Calculated properties

| Crystal | Case | Method | Remark | Base-10 logarithm of the zero-point-corrected forward rate in s⁻¹ at 125 °C | Base-10 logarithm of the zero-point-corrected forward rate in s⁻¹ at 400 °C | log10 kr (s⁻¹, ZPE-corrected, T = 125 °C) | log10 kr (s⁻¹, ZPE-corrected, T = 400 °C) |
|---|---|---|---|---|---|---|---|
| O vacancy near the interface of nitrided SiO2 on Si(001) | 5.0 Å into the amorphous SiO2 from interface 1, total charge 0, reaction: Si-Si + H2 → Si-H + H-Si | r²SCAN + transition-state theory with a kT/h prefactor | one path at one site in one model; not checked against measurements | -18.0 | -5.1 | -13.5 | -2.5 |